The (0001) facet of Zr5Al4 (P63/mcm, No. 193) (a half-occupied layer of Zr2Al termination above Zr3Al3) was studied in DFT (r2SCAN), where its electron work function equals 3.54 eV. Within DFT (r2SCAN), the (001) facet of Ca2Pd2Al (C2/c, No. 15) (a half-occupied layer of Al termination above Ca) is found to have an electron work function of 3.10 eV. The (111) facet of Zr2Ga3 (Fdd2, No. 43) (Ga termination above Ga and Zr) was studied in DFT (r2SCAN), where its electron work function equals 4.23 eV. The (20-1) facet of Cr5Se8 (C2/m, No. 12) (3 Se termination above Se) was studied in DFT (r2SCAN), where its electron work function equals 6.13 eV. The (0001) facet of ErPtIn (P-62m, No. 189) (Er3Pt termination above Pt2In3) was studied in DFT (r2SCAN), where its electron work function equals 3.15 eV. The (01-1) surface of In7Ga3 (P-1) (ending in In over Ga) was studied in DFT (r2SCAN), where its electron work function equals 4.14 eV. Within DFT (r2SCAN), the (100) surface of VAuAl (P4/nmm) (ending in VAuAl over VAuAl) is found to have an electron work function of 3.92 eV. The (001) surface of Sr6Zn2N (P21/c) (ending in half a plane of Sr over 2 Zn) was studied in DFT (r2SCAN), where its electron work function equals 2.82 eV. The (311) facet of Sc2Ir5SiB2 (P4/mbm, No. 127) (a half-occupied layer of Ir termination above B) was studied in DFT (r2SCAN), where its electron work function equals 4.51 eV. The (01-11) facet of Ba5Cr5O14 (P-3m1, No. 164) (Ba termination above O) was studied in DFT (r2SCAN), where its electron work function equals 2.89 eV. Within DFT (r2SCAN), the (011) facet of Y8Si11 (Imm2, No. 44) (Y termination above Si) is found to have an electron work function of 3.57 eV. The (310) facet of Ag4OF2 (C2/m, No. 12) (Ag termination above F, Ag and O) was studied in DFT (r2SCAN), where its electron work function equals 6.16 eV. The (0001) facet of Mg15Si (P-6m2, No. 187) (Mg termination above 3 Mg) was studied in DFT (r2SCAN), where its electron work function equals 3.76 eV. Within r2SCAN+rVV10, the (0001) facet of La8IrSe4S3 (R-3m, No. 166) (4 Se termination above 4 La) is found to have an electron work function of 5.72 eV. Within DFT (r2SCAN), the (011) facet of Ir4ZnB3 (Pmmm, No. 47) (Ir termination above B, Ir and B) is found to have an electron work function of 4.86 eV. The (011) facet of Co4Ni3 (Immm, No. 71) (Ni termination above Co) was studied in DFT (r2SCAN), where its electron work function equals 4.60 eV. The (010) facet of MnCo2 (Cmcm, No. 63) (Co termination above Co) was studied in DFT (r2SCAN), where its electron work function equals 4.79 eV. The (201) facet of Hf4C3O (Cmmm, No. 65) (Hf4C3O termination above Hf4C3O) was studied in DFT (r2SCAN), where its electron work function equals 2.84 eV. The (110) facet of Ti2OF5 (I4/mmm, No. 139) (a half-occupied layer of F termination above Ti2OF3) was studied in DFT (r2SCAN), where its electron work function equals 5.26 eV. The (001) facet of Sr5Si3 (I4/mcm, No. 140) (a half-occupied layer of Si termination above 2 Sr) was studied in DFT (r2SCAN), where its electron work function equals 3.55 eV. The (101) facet of Zr2NbPd (P4/mmm, No. 123) (a half-occupied layer of Nb termination above Zr) was studied in DFT (r2SCAN), where its electron work function equals 3.47 eV. The (100) facet of CuAu-type NbIr (Nb termination above Ir) was studied in DFT (r2SCAN), where its electron work function equals 3.67 eV. Within DFT (r2SCAN), the (100) facet of GaSi64 (P-43m, No. 215) (7 Si (out of 8 Si) termination above GaSi8, 8 Si and 8 Si) is found to have an electron work function of 5.01 eV. The (110) surface of ScTi2Sn (Cmcm) (ending in Ti over Ti and Sc) was studied in DFT (r2SCAN), where its electron work function equals 3.54 eV.